Calculated properties

Calculations on the (100) face of BiScO3 (Pnma) (slab thickness = 8.8 Å) with HSE06 hybrid DFT yield a theoretical E_g of 3.19 eV.
Calculations on a substitutional tungsten impurity at the tantalum site in GaCuTa4 (P4/mcc) (substitution level 1/16) with r2SCAN meta-GGA yield a density of electronic states g(E) within roughly 0.4 eV on either side of the Fermi level of 0.690 states/eV per atom.
With HSE06 hybrid DFT, we obtain for a substitutional sulfur impurity at the carbon site in SnY3C (R-3m) (substitution level 1/7) an energy of substitution of -1.53 eV.
With WC, we obtain for Ni substituting for Zn in ZnO (F-43m) (1 in 27) (remark: doubtful: it includes the strain energy of another functional's geometry) an energy of substitution of 2.43 eV.
Calculations on a substitutional tin impurity at the scandium site in Ti2ScKO6 (C2/c) (substitution level 1/4) with r2SCAN meta-GGA yield a total spin moment per cell of 1 μ_B and a max. atomic spin moment m_s of 0.141 μ_B.
Calculations on a substitutional arsenic impurity at the germanium site (site 1 of 5) in Sn3Si3CGe5 (Cm) (substitution level 1/15) with r2SCAN meta-GGA yield a density of electronic states g(E) within roughly 0.4 eV on either side of the Fermi level of 0.140 states/eV per atom.
Calculations on NaFeP (P4/nmm) with HSE06 hybrid DFT (remark: doubtful: it includes the strain energy of another functional's geometry) yield a formation energy per atom of -0.05 eV per atom.
With DFT (PBEsol), we obtain for Na7KO4 (Imm2) a formation energy per atom of -1.16 eV per atom.
With DFT-LDA, we obtain for the (110) surface of Sn2OFBr (Cmme) (10.3 Å film) an E_vac − E_CBM of 3.38 eV.
With r2SCAN meta-GGA, we obtain for a neutral Te-on-Sb antisite (next to 2 Se and 4 Te) in a sheet of Sb2SeTe2 (20-atom cell) a theoretical occupied-unoccupied gap of 0.000 eV.
With DFT (PBEsol), we obtain for Sc8Y (I4/mmm) a lowest Γ-point phonon frequency excluding acoustic modes (imaginary reported as negative) of 117.0 cm^-1.
Calculations on the neutral cadmium vacancy (next to 4 Se) in Cd4SSe3 (Amm2) (supercell size: 32 atoms) with HSE06 hybrid DFT (remark: doubtful: the run may have ended in a false, metastable or unconverged electronic or spin state) yield a theoretical widest DOS gap near the Fermi level E_F of 1.118 eV, a theoretical occupied-unoccupied gap of 0.000 eV and a max. atomic spin moment m_s of 0.318 μ_B.
With SOGGA, we obtain for the (100) face of PdRb2H4 (I4/mmm) (slab thickness = 12.0 Å) (remark: doubtful: it includes the strain energy of another functional's geometry) a surface energy of 0.21 J/m².
With r2SCAN meta-GGA, we obtain for neutral lead on the sulfur site (site 1 of 5) in Pb8S5Se3 (Pm) (32-atom host supercell, chemical potentials taken from the elemental phases) a defect formation energy of 3.37 eV.
Calculations on Zr2GaN (P63/mmc) with TM yield a density of electronic states g(E) within roughly 0.4 eV on either side of the Fermi level of 0.360 states/eV per atom.
Calculations on Sn2CuPdLa (P21/m) with r2SCAN meta-GGA yield a cell volume per atom of 22.1 Å³/atom.
Calculations on the (100) face of Al4InAs3Sb2 (Imm2) (slab thickness = 8.4 Å) with PBEsol+D3 yield an E_vac − E_CBM of 4.03 eV.
Calculations on a substitutional bromine impurity at the sulfur site in 1T-VS2 (P-3m1) (substitution level 1/18) with rVV10 yield an energy of substitution of -0.47 eV.
With r²SCAN+rVV10, we obtain for the (110) face of FeSc2Mg (P4/mmm) (slab thickness = 8.8 Å) (remark: doubtful: the cells may be in different spin or electronic states, so their differences needn't come from the stated change) a surface energy of 1.74 J/m².
Calculations on a substitutional palladium impurity at the platinum site (next to 4 Mn, 6 Ni and 2 Pt) in Ni4Pt2FeMn (Pmm2) (substitution level 1/8) with r2SCAN meta-GGA yield an a-axis length of 3.650 Å, a unit cell dimension b of 3.709 Å, a cell length c of 7.312 Å, a doped-site bond distance d_avg, averaged over the 12 nearest neighbours of 2.651 Å and a relative variation of the volume per atom of -0.118 %.
With DFT (PBEsol), we obtain for the (110) face of In2AsSb (I-42d) (slab thickness = 11.2 Å) an E_vac − E_CBM of 4.09 eV.
Calculations on a substitutional mercury impurity at the cadmium site (next to 3 S and 1 Se) in Cd3Mg3S2Se4 (P3m1) (substitution level 1/12) with r2SCAN meta-GGA yield an a-axis length of 4.221 Å, a cell length c of 20.53 Å, a doped-site bond distance d_avg, averaged over the 4 nearest neighbours of 2.609 Å and a relative variation of the volume per atom of 0.118 %.
Calculations on the (100) face of BiSnAu2 (Pmmn) (slab thickness = 8.8 Å) with HISS yield a workfunction of 4.43 eV.
With PET-OMAD-S (machine-learned potential), we obtain for V2Ta16N9 (Cm) (dopants on mutually distant sites) a pair association energy (negative favors association) of -0.043 eV.
Calculations on the (110) face of Zn2Sr3Ba (P4mm) (slab thickness = 5.5 Å) with vdW-DF (remark: doubtful: it includes the strain energy of another functional's geometry) yield a surface energy of 0.63 J/m².
Calculations on La3LuO4Bi4S8 (I4mm) with SevenNet-0+D3(BJ) (machine-learned potential) yield an arithmetic mean of the Voigt and Reuss shear moduli of 24.11 GPa, a Hill-averaged Young's modulus of 64.99 GPa, a highest Γ-point phonon frequency of the simulation cell of 553.7 cm^-1, an alloy formation enthalpy from the P4/nmm parent compounds LuOBiS2 and LaOBiS2 of 6.232 meV/atom and an isotropic Poisson ratio (VRH) of 0.348.
Calculations on the neutral carbon vacancy in Si11C (P-4m2) (supercell size: 48 atoms) with GFN1-xTB (tight binding) yield a density of electronic states g(E) within roughly 0.4 eV on either side of the Fermi level of 0.136 states/eV per atom.
With r2SCAN meta-GGA, we obtain for a substitutional yttrium impurity at the calcium site in Pd3MgCa2Sb4 (P-4m2) (substitution level 1/8) an energy of substitution of -0.10 eV.
With BEEF-vdW, we obtain for a substitutional tin impurity at the antimony site (site 2 of 3) in Al6AsSb5 (C2) (substitution level 1/20) (remark: doubtful: it includes the strain energy of another functional's geometry) an energy of substitution of 1.14 eV.
Calculations on In2Al4AsSb5 (P1) with r²SCAN0 yield a theoretical widest DOS gap near the Fermi level E_F of 1.790 eV and a theoretical occupied-unoccupied gap of 1.790 eV.
Calculations on a (100) film of SrS3 (about 13 Å thick) with sX-LDA yield an E_vac − E_CBM of 3.99 eV.
With HSE06 hybrid DFT, we obtain for the (101) face of ZnLaPO (P4/nmm) (slab thickness = 10.9 Å) an average nearest-neighbor distance of 2.353 Å, a film thickness t from the outermost nuclear positions of 9.937 Å and a minimum interatomic distance of 2.204 Å.